Calculated properties

Ti3VO8 in Immm
functional: r2SCAN-L
remark: doubtful: it includes the strain energy of another functional's geometry
energy of mixing from VO2 and TiO2 in the P42/mnm structure: 20.18 meV/atom

TiVO4 in I4_1md
functional: WC
remark: doubtful: it includes the strain energy of another functional's geometry
energy of mixing from VO2 and TiO2 in the P42/mnm structure: 18.36 meV/atom

TiV3O8 in Immm
functional: r2SCAN-L
remark: doubtful: it includes the strain energy of another functional's geometry
energy of mixing from VO2 and TiO2 in the P42/mnm structure: 18.54 meV/atom